DFT results

Crystal  Case  Method  Remark  Result
AlN(10-10) with 1 ML NH2 atop surface Al and 1 ML H atop surface N (one per site)  band of the Al-N stretch of NH2 bonded to Al (one mode per cell) at the reacting site after the step N-H* + Hf(NEtMe)4 → N-Hf(NEtMe)3* + HNEtMe, cell area 0.9 nm²  rev-vdW-DF2  the product may have lower forms  harmonic vibrational frequency 702 cm-1
non-crystalline Ga-Zn oxide of metal composition Ga:Zn = 2:1  O atom (bonded to 2 Ga and 1 Zn; 2.54 Å from the defect) at interstitial H (charge -1; as a hydroxyl; nearest metals Zn at 2.4 Å, Ga at 2.4 Å, Ga at 2.4 Å, Zn at 2.5 Å and Ga at 2.6 Å)  HSE06 on r2SCAN geometries  such values missed their lab check; a learned potential made the glass; metals trap two of the electrons; includes a lasting rearrangement of the glass  NQCC C_Q for ¹⁷O 4.16 MHz